DFT results

compound  symmetry  method  result
rhombohedral SrZrBi₂  R3̄m  r2SCAN+rVV10  volume 31.7 Å3/atom
LiBa2NpS6  C2/m  r2SCAN+rVV10  net magnetization 0.00 Bohr magnetons per atom
cubic NaSbO₃  Fd3̄m  DFT-r2SCAN  mean Bader effective charge QB of Na 0.90 e; mean Bader effective charge QB of Sb 3.12 e; mean Bader effective charge QB of O -1.34 e
rhombohedral MgIn₃Sn₃  R3̄  DFT-r2SCAN  interband ε2 at 0.5 eV 293; interband ε2 at 0.75 eV 148; interband ε2 at 1 eV 86; interband ε2 at 1.25 eV 53; interband ε2 at 1.5 eV 39; interband ε2 at 2 eV 21
orthorhombic YRh₅Si₂  Immm  DFT-r2SCAN  450 nm reflectance 54 %; 550 nm reflectance 57 %; 633 nm reflectance 59 %; 650 nm reflectance 60 %
monoclinic KLi₂Bi₃S₆  C2/m  DFT-r2SCAN  electron DOS mass mde 0.45 m₀; Nc at 300 K 7.6e+18 cm^-3; splitting between the lowest and second-lowest conduction bands 0.72 eV; valence-band hole effective mass 1.3 m₀; density of states effective mass of holes 3.3 m₀; effective density of states at the valence band edge at 300 K 1.5e+20 cm^-3
monoclinic Na₂Zn₂TeO₆  C2/m  DFT-r2SCAN  pressure derivative of the band gap 50.0 meV/GPa; calculated volume deformation potential of the band gap aV -4.08 eV; calculated volume deformation potential of the minimum direct band gap -4.05 eV; bulk modulus (K) 81.5 GPa
orthorhombic TaCrP  Pnma  DFT-r2SCAN  Fermi-level DOS projected onto Ta 5d orbitals (per eV per Ta atom) 0.40; Fermi-level DOS projected onto Cr 3d orbitals (per eV per Cr atom) 0.61; Fermi-level DOS projected onto P 3p orbitals (per eV per P atom) 0.045